Calculated properties

WMoSe4 (P-3m1), at 300 K by r²SCAN+rVV10 → median v$_g$ of heat-carrying phonons along the κ$_{max}$ direction 2.4 km s⁻¹, median phonon lifetime (heat-carrying modes, κ$_{max}$ direction) 44 ps
A-type Tm$_2$SiO$_5$, at 300 K by r²SCAN → median speed of the phonons responsible for heat conduction along the hardest heat-flow direction 1.3 km s⁻¹, median lifetime of phonons carrying heat along the worst-conducting direction 9.9 ps